Relaxed structures from a DFT study of the reaction H2O → OH* + H* (dissociative adsorption) on bare monoclinic WO3(001)

They can include metastable forms and reference structures, such as a clean host or a free molecule. Learned potentials proposed many of the starting structures, and made any amorphous part.

A slab (H2O97W32), relaxed in r2SCAN+rVV10 with the first 64 atoms held:
131
Lattice="10.4162 0 0 -0.0416 10.4161 0 0 0 30" pbc="T T F"
O 4.424 1.112 6
O 9.318 1.441 6.007
O 9.612 6.32 6
O 4.089 6.649 6.007
W 4.149 1.048 7.661
W 9.276 1.123 7.662
O 8.126 4.812 7.746
O 2.88 4.854 7.699
W 4.048 6.331 7.662
W 9.336 6.256 7.661
O 2.897 10.02 7.746
O 8.067 10.062 7.699
O 2.665 2.281 7.782
O 5.56 5.126 7.781
O 7.852 7.489 7.782
O 0.332 10.335 7.781
O 7.856 2.3 8.171
O 0.109 2.528 8.24
O 5.28 2.56 8.194
O 0.368 5.108 8.168
O 2.628 7.508 8.171
O 5.297 7.736 8.24
O 0.051 7.768 8.194
O 5.555 10.316 8.168
W 1.564 3.659 8.407
W 6.672 3.763 8.408
W 6.751 8.867 8.407
W 1.444 8.971 8.408
O 9.296 0.739 9.964
O 3.805 1.02 9.976
O 4.067 5.947 9.964
O 8.992 6.228 9.976
O 1.916 3.687 10.095
O 6.723 4.072 10.104
O 7.103 8.895 10.095
O 1.494 9.28 10.104
W 4.214 0.994 11.665
W 9.344 1.102 11.664
O 0.459 2.131 11.727
O 5.624 2.179 11.666
O 8.207 2.538 11.728
O 0.05 4.708 11.725
W 9.402 6.202 11.665
W 4.115 6.31 11.664
O 5.646 7.339 11.727
O 0.395 7.387 11.666
O 2.978 7.746 11.728
O 5.237 9.916 11.725
O 3.039 2.491 12.233
O 5.211 4.751 12.222
O 2.626 5.152 12.223
O 8.226 7.699 12.233
O -0.018 9.959 12.222
O 7.813 10.36 12.223
W 1.601 3.622 12.293
W 6.707 3.694 12.293
O 7.883 5.107 12.284
W 6.788 8.83 12.293
W 1.478 8.902 12.293
O 2.654 10.315 12.284
O 4.554 1.029 13.857
O 9.432 1.367 13.868
O 9.741 6.237 13.857
O 4.203 6.575 13.868
O 6.739 3.245 13.974
O 1.185 3.599 13.987
O 1.512 8.448 13.972
O 6.381 8.8 13.985
W 9.463 0.908 15.545
W 4.156 0.971 15.542
O 2.701 2.101 15.539
O 3.074 4.705 15.523
W 4.241 6.118 15.545
O 8.243 9.922 15.531
O 8.325 4.665 15.639
O 5.75 5.081 15.6
W 9.338 6.192 15.586
O 7.916 7.339 15.61
O 3.105 9.858 15.562
O 0.509 10.287 15.591
O 7.957 2.076 16.11
O 5.27 2.488 16.101
W 1.563 3.576 16.124
O 2.747 7.281 16.119
O 0.09 7.696 16.115
W 1.606 8.716 16.144
O 5.663 10.334 16.122
O 0.13 2.432 16.174
W 6.81 3.498 16.168
O 0.511 5.099 16.176
O 5.328 7.647 16.173
W 6.727 8.827 16.166
O 9.43 0.536 17.716
O 3.728 0.939 17.72
O 4.245 5.754 17.706
O 2.054 3.513 17.805
O 9.062 6.183 17.77
O 1.686 9.167 17.825
O 6.803 3.84 17.868
O 7.139 8.845 17.852
H 0.635 5.13 18.195
O 0.511 5.071 19.16
W 4.05 0.934 19.416
W 9.475 0.939 19.395
W 4.253 6.152 19.388
O 0.049 7.757 19.373
O 0.115 2.441 19.463
O 5.292 7.651 19.548
W 9.179 6.203 19.573
O 2.739 7.303 19.566
O 5.567 10.317 19.552
O 7.947 2.06 19.684
O 5.224 2.413 19.699
W 1.612 3.615 20.042
O 8.234 4.673 19.95
O 5.61 5.064 20.041
O 7.817 7.349 19.974
W 1.481 8.659 20.026
O 0.395 10.319 20.046
O 2.708 2.107 20.117
W 6.747 3.46 20.149
O 3.041 4.813 20.082
W 6.726 8.916 20.126
O 3.032 9.954 20.076
O 8.229 10.009 20.124
O 9.893 6.168 21.32
O 1.073 3.775 21.63
H 0.206 6.666 21.717
O 1.364 8.275 21.68
O 6.745 3.274 21.825
O 6.358 8.885 21.773
